Simulation summary

wurtzite AlN (P63mc), Sb on N's site, charge +1, spin 1/2, about C3v symmetry, nucleus: Sb with 4 Al at 2.39 to 2.55 Å, part of the defect and with the most spin by DD-PBE0 on HSE06 geometries -> C_Q(¹²¹Sb) -846 MHz, net spin within the atom's Voronoi cell 0.442 electrons